Calculated properties

formula; system; functional; remark; ¹⁷O quadrupole coupling C_Q (eQV_zz/h) [MHz]
a-InGaZnO4 cooled at a rate of 3 × 10¹² K/s; "O atom (bonded to 2 In and 2 Ga; 3.28 Å from the defect) at an O vacancy (charge 0; the missing O was bonded to 1 In, 1 Ga and 1 Zn; nearest metals Ga at 1.5 Å, Zn at 1.8 Å, In at 1.8 Å, In at 3.4 Å and Zn at 3.4 Å)"; HSE06 on r2SCAN geometries; "such values missed their lab check; a learned potential made the glass; the sign means little, as η is near 1"; -3.90
amorphous phase of In-Ga-Zn-O with 1:1:4 cation stoichiometry; "O atom (bonded to 2 In and 2 Zn; 2.98 Å from the defect) at interstitial H (charge +1; as a hydroxyl; nearest metals Zn at 2.3 Å, Ga at 2.5 Å, Zn at 2.5 Å, In at 2.6 Å and Zn at 2.9 Å)"; HSE06 on r2SCAN geometries; "such values missed their lab check; a learned potential made the glass; includes a lasting rearrangement of the glass; the sign means little, as η is near 1"; -3.46